First-principles data

gold monosulfide in P6_3/mmc by PBEsol+D3(BJ) => atomic volume 18 Å3/atom
Al5Rh4Ta in P4/mmm by mTASK => density of electronic states g(E) within roughly 0.2 eV on either side of the Fermi level 0.250 states/eV per atom
Zn6Mg2SeSTe6 in Cm by SevenNet-l3i5 (machine-learned potential) => VRH shear modulus G 18.43 GPa, E_VRH 48.68 GPa, ν (Hill average) 0.320, polycrystalline longitudinal elastic wave velocity v_l 3.814 km/s, transverse acoustic velocity v_T in polycrystalline form 1.961 km/s, θ_D from elastic constants 214.0 K
Ti2Ge3 in C2/m by r²SCAN => density 6.438 g/cm3, average nearest-neighbor distance 2.613 Å, unit-cell parameter a 9.308 Å, cell length b 3.696 Å, cell parameter along the c axis 6.226 Å, conventional unit cell angle β 130.9 deg
InScS2 in R3m by SevenNet-l3i5 (machine-learned potential) => VRH shear modulus G 17.48 GPa, E_VRH 46.37 GPa, c11 77.48 GPa, c12 26.25 GPa, c13 26.73 GPa, c33 87.32 GPa
CoMo3V4 in P4/mmm by r²SCAN => net spin moment 0.2 μB per atom
Zn3HgBeSe5 in C2, Imm2 order with 20% unlike pairs by HSE06 => relative energy vs. the Imm2 ordering with 40% heteroatomic pairs -1.873 meV per atom
Se2S in P1, -2.4% biaxial strain in the (001) plane by HSE06+D3 => distance from sulfur to the furthest atom in its first coordination sphere 2.189 Å, strain perpendicular to the (001) plane 1.795 %